Calculated properties

* a-Si3N4 surface at coverages of 4.3 nm⁻² for NH2 and 4.3 nm⁻² for NH, Si atom (bonded to 3 Cl and Si) of intact adsorbed Si2Cl6, adsorption density 0.86 nm⁻²: r²SCAN ΔSCF on r²SCAN+rVV10 geometries (remark: its lab check passed, but had no case like this; one small patch, and a learned potential made the glass; the surface is metastable, as it has a lower form) Si 2p3/2 binding energy (referenced to the vacuum level of the adsorbate-free surface, calibrated to one measured line) 106.65 eV, Si 2p3/2 core-level shift with respect to the substrate line 1.41 eV, initial-state component of the Si 2p3/2 binding energy shift with respect to the substrate line 1.49 eV, Si 2p3/2 final-state shift vs. the substrate line -0.08 eV
* amorphous SiO2 bearing 4.1 OH groups per square nanometer, surface Si atom (bonded to 3 O, and to O of the adsorbate; 1.8 Å below the adsorbate-free surface's top heavy atom) beside the adsorbed product of the step OH* + CF3COOH → O2CCF3* + H2O, adsorption density 0.69 nm⁻²: PBEsol ΔSCF on r²SCAN+rVV10 geometries (remark: its lab check passed, but had no case like this; one small patch, and a learned potential made the glass; the surface is metastable, as it has a lower form; the product may have lower forms) Si 2p3/2 binding energy (referenced to the vacuum level of the adsorbate-free surface, calibrated to one measured line) 109.04 eV, Si 2p3/2 core-level shift with respect to the substrate line 0.45 eV
* bare, unpassivated NiSi(010) (space group No. 62, Pnma setting, b shortest), surface Si atom (bonded to 4 Ni and Si, and to Si of the adsorbate; 0.1 Å above the adsorbate-free surface's top heavy atom) beside intact adsorbed SiH3Cl, adsorption density 0.89 nm⁻²: r²SCAN ΔSCF on r²SCAN+rVV10 geometries (remark: its lab check passed, but had no case like this; the thin slab distorts; the surface is metastable, as it has a lower form; partly dissociated, with a bond stretched by over 18%; at best metastable, as a reacted form is lower) Si 2p3/2 core-level binding energy relative to EF (calibrated against one experimental peak) 99.11 eV, Si 2p3/2 core-level shift with respect to the substrate line -0.46 eV, initial-state component of the Si 2p3/2 binding energy shift with respect to the substrate line -0.47 eV, Si 2p3/2 final-state shift vs. the substrate line 0.01 eV
* H–Si(100)(2×1) with one Si–H bond per dimer atom, surface Si atom (bonded to 3 Si, and to C of the adsorbate; 0.1 Å below the adsorbate-free surface's top heavy atom) beside reacted CF2 (turned into CHF2 (with H from the slab, on Si)), adsorption density 0.85 nm⁻²: HSE06 ΔSCF on r²SCAN+rVV10 geometries (remark: other products may be lower) Si 2p3/2 binding energy (referenced to the vacuum level of the adsorbate-free surface, calibrated to one measured line) 104.28 eV, Si 2p3/2 core-level shift with respect to the substrate line 0.36 eV
* Si-terminated bare CoSi2(111) surface (outermost trilayer Si-Co-Si), surface Si atom (bonded to 3 Co and 3 Si, and to F of the adsorbate; 0.1 Å below the adsorbate-free surface's top heavy atom; one of 2 alike) beside reacted SF4 (split into FS (on Co and Si) and 3 × F (on Si)), adsorption density 0.91 nm⁻²: RPBE ΔSCF on r²SCAN+rVV10 geometries (remark: its lab check passed, but had no case like this; other products may be lower) Si 2p3/2 core-level binding energy relative to EF (calibrated against one experimental peak) 99.99 eV, Si 2p3/2 core-level shift with respect to the substrate line 0.49 eV
* clean (110) surface of NiAl, Si atom (bonded to H and N, and to 2 Ni of the surface) of intact adsorbed SiH3(NEt2), adsorption density 1.08 nm⁻²: RPBE ΔSCF on r²SCAN+rVV10 geometries (remark: its lab check passed, but had no case like this) Si 2p3/2 core-level binding energy relative to EF (calibrated against one experimental peak) 100.67 eV
* Mo(110) (clean surface), Si atom (bonded to 4 F) of intact adsorbed SiF4, adsorption density 0.89 nm⁻²: PBEsol ΔSCF on r²SCAN+rVV10 geometries (remark: its lab check passed, but had no case like this; at best metastable, as a reacted form is lower) Si 2p3/2 core-level binding energy relative to EF (calibrated against one experimental peak) 102.27 eV
* bare amorphous InGaZnO4, Si atom (in H8NSi3; bonded to 2 H and N, and to O of the surface) of reacted trisilylamine (split into H8NSi3 (on O and Zn) and H (on Ga)), coverage 0.86 per nm²: HSE06 ΔSCF on r²SCAN+rVV10 geometries (remark: its lab check passed, but had no case like this; one small patch, and a learned potential made the glass; other products may be lower) Si 2p3/2 binding energy (referenced to the vacuum level of the adsorbate-free surface, calibrated to one measured line) 107.76 eV
* Ir(111) surface with a 1/4 ML (2×2) oxygen overlayer in fcc hollow sites, Si atom (bonded to N and 3 C) of intact adsorbed SiMe3(NMe2), adsorption density 0.98 nm⁻²: RPBE ΔSCF on r²SCAN+rVV10 geometries (remark: its lab check passed, but had no case like this; at best metastable, as a reacted form is lower; the hole is probably overscreened in this small cell) Si 2p3/2 core-level binding energy relative to EF (calibrated against one experimental peak) 100.48 eV
* clean (10-10) surface of AlN, Si atom (in C3H9Si; bonded to 3 C, and to N of the surface) of reacted SiMe3Cl (split into C3H9Si (on Al and N) and Cl (on Al)), adsorption density 1.08 nm⁻²: HSE06 ΔSCF on r²SCAN+rVV10 geometries (remark: its lab check passed, but had no case like this; other products may be lower) Si 2p3/2 binding energy (referenced to the vacuum level of the adsorbate-free surface, calibrated to one measured line) 105.83 eV
* clean (100) surface of MgO, Si atom (in H9NSi3; bonded to 3 H and N) of reacted trisilylamine (rearranged), adsorption density 0.71 nm⁻²: PBEsol ΔSCF on r²SCAN+rVV10 geometries (remark: its lab check passed, but had no case like this; other products may be lower) Si 2p3/2 binding energy (referenced to the vacuum level of the adsorbate-free surface, calibrated to one measured line) 105.06 eV
* hydroxylated monoclinic HfO2(-111), with 2.3 terminal OH and 2.3 bridging OH per nm², Si atom (in Cl5Si2; bonded to 2 Cl and Si, and to O of the surface) of reacted Si2Cl6 (split into Cl5Si2 (on Hf and O) and Cl (on Hf)), coverage 0.76 per nm²: r²SCAN ΔSCF on r²SCAN+rVV10 geometries (remark: its lab check passed, but had no case like this; other products may be lower) Si 2p3/2 binding energy (referenced to the vacuum level of the adsorbate-free surface, calibrated to one measured line) 107.12 eV